Computed values

compound  system  method  remark  result
hexagonal gallium mononitride  F–Li defect pair (F_i–Li_Ga), in its lowest form at each charge  hybrid DFT (HSE06)  the pair may not be bound; not checked against measurements  lowest principal value of the elastic dipole (positive if it expands the crystal) (charge -3, Fermi level at the valence band top) 11.7 eV; middle principal value of the elastic dipole (positive if it expands the crystal) (charge -3, Fermi level at the valence band top) 13.0 eV; highest principal value of the elastic dipole (positive if it expands the crystal) (charge -3, Fermi level at the valence band top) 19.8 eV
Si(100)-(2×1), with one Cl on each dimer atom, after replacing 5.1 Cl per nm² by F  1.18 nm² cell  r²SCAN+rVV10  from a provisional projection  mean ICOHP of the intact back bonds to Si before the modification (surface Si bonded to 1 F of the added atoms) -5.29 eV; mean ICOHP of the intact back bonds to Si after the modification (surface Si bonded to 1 F of the added atoms) -5.47 eV
the reaction CH3NCH2* → CH3NCH* + H* on Si-terminated IrSi(011) (axes b < a < c)  -  rev-vdW-DF2  -  C-H distance in the transition state (breaking bond) 1.57 Å; magnitude of the transition state's imaginary frequency (rigid slab) 605 cm-1; net Bader charge on the adsorbate in the transition state -0.67 e; zero-point correction to the forward barrier -0.12 eV
a free-standing (001) film of 8 cation layers cut from polar orthorhombic (Pca21) ZrO2  polar axis c, 1×2 cell, with 1 × (O²⁻ added on the positive face and O²⁻ taken off on the negative face) per 53 Å² cell  r²SCAN+rVV10  not checked against measurements  mean bond length of O bound to 2 cations (at the polarization's positive face) 1.99 Å; mean Bader charge of O bound to 2 cations (at the polarization's positive face) -1.26 e; mean bond length of O bound to 4 cations (at the polarization's positive face) 2.25 Å; mean Bader charge of O bound to 4 cations (at the polarization's positive face) -1.38 e